{"formula": "PbFCl-type cerium oxychloride", "sg": "P4/nmm", "xc": "LDA", "magnetic moment [μ_B/atom]": 0.3}
{"formula": "CuCrS2", "sg": "R3m", "case": "(11-20) surface, 5.2 Å film", "xc": "SCAN", "magnetic moment [μ_B/atom]": 0.8}
{"formula": "tetragonal Rh6CuNiAl4 intermetallic", "sg": "I4/mmm", "xc": "TM", "magnetic moment [μ_B/atom]": 0.1}
{"formula": "orthorhombic MnAu2Sn6 intermetallic", "sg": "Immm", "case": "(1 0 0)-oriented surface, d_slab = 9.0 Å", "xc": "r2SCAN", "magnetic moment [μ_B/atom]": 0.4}
{"formula": "Co5Pd2", "sg": "C2/m", "xc": "HSE06", "magnetic moment [μ_B/atom]": 1.5}
{"formula": "trigonal indium manganese vanadium fluoride (InMnVF6)", "sg": "P312", "case": "(11-20)-oriented surface, d_slab = 11.0 Å", "xc": "HSE06", "magnetic moment [μ_B/atom]": 0.8}
{"formula": "tetragonal MnCo3Al2 intermetallic", "sg": "P4/mmm", "case": "(1 0 1)-oriented surface, d_slab = 10.7 Å", "xc": "r2SCAN", "remark": "doubtful: the cell isn't fully relaxed", "magnetic moment [μ_B/atom]": 1.0}
{"formula": "orthorhombic gadolinium(III) telluride (Gd2Te3)", "sg": "Pnma", "xc": "LDA+U", "magnetic moment [μ_B/atom]": 2.8}
{"formula": "hexagonal MnNi5 intermetallic", "sg": "P-62m", "case": "(10-10)-oriented surface, d_slab = 3.7 Å", "xc": "optB88-vdW", "magnetic moment [μ_B/atom]": 1.2}
{"formula": "monoclinic copper germanate (CuGeO3)", "sg": "C2/m", "xc": "HSE06+D3", "remark": "not the ground state", "magnetic moment [μ_B/atom]": 0.2}
{"formula": "Rb2VF2Cl4", "sg": "C2/m", "case": "(110) surface, 16.8 Å film", "xc": "HSEsol", "magnetic moment [μ_B/atom]": 0.1}
{"formula": "cubic MnRuCoGa intermetallic", "sg": "F-43m", "case": "(1 1 0)-oriented surface, d_slab = 6.1 Å", "xc": "HSE06", "magnetic moment [μ_B/atom]": 1.3}
{"formula": "Co2Pt2NiAl", "case": "(010) film, about 7 Å thick (on the ordered crystal's own axes), with Ru for the outermost Al", "xc": "LDA", "magnetic moment [μ_B/atom]": 0.8}
{"formula": "rhombohedral chromium aluminum carbide (Cr2AlC)", "sg": "R-3m", "xc": "HSE06", "magnetic moment [μ_B/atom]": 1.1}
{"formula": "orthorhombic MnRh6Al5 intermetallic", "sg": "Cmmm", "xc": "HSE12s", "magnetic moment [μ_B/atom]": 0.4}
{"formula": "Fe2Co3Ni2", "case": "(100) film, about 8 Å thick (on the ordered crystal's own axes)", "xc": "r2SCAN", "magnetic moment [μ_B/atom]": 1.8}
{"formula": "MnAl2O4 spinel", "sg": "Fd-3m", "xc": "PBEsol", "remark": "not the ground state", "magnetic moment [μ_B/atom]": 0.7}
{"formula": "tetragonal MoFe2Pt3 intermetallic", "sg": "P4/mmm", "case": "(1 1 0)-oriented surface, d_slab = 3.8 Å", "xc": "LDA", "magnetic moment [μ_B/atom]": 1.2}
{"formula": "cubic barium molybdenum tungsten oxide (Ba2MoWO6)", "sg": "Fm-3m", "xc": "r²SCAN+SOC", "magnetic moment [μ_B/atom]": 0.2}
{"formula": "orthorhombic Co3Ni3In2 intermetallic", "sg": "Fmmm", "xc": "HSE06", "magnetic moment [μ_B/atom]": 0.8}
{"formula": "orthorhombic rubidium rhodium cobalt sulfide (Rb2RhCo2S4)", "sg": "Fmmm", "case": "(1 1 0)-oriented surface, d_slab = 4.9 Å", "xc": "r2SCAN", "magnetic moment [μ_B/atom]": 0.6}
{"formula": "monoclinic Co2PtNi8 intermetallic", "sg": "C2/m", "case": "(0 0 1)-oriented surface, d_slab = 16.1 Å", "xc": "PBEsol", "magnetic moment [μ_B/atom]": 0.8}
{"formula": "hexagonal tungsten cobalt germanide (WCoGe)", "sg": "P-62m", "case": "(10-10)-oriented surface, d_slab = 10.4 Å", "xc": "r2SCAN", "remark": "doubtful: the cells may differ in a second way, such as a distortion that only some of them made, so their differences needn't come from the stated change", "magnetic moment [μ_B/atom]": 0.2}
{"formula": "tetragonal HfNi8 intermetallic", "sg": "I4/mmm", "case": "(1 0 0)-oriented surface, d_slab = 7.6 Å", "xc": "MS1", "magnetic moment [μ_B/atom]": 0.6}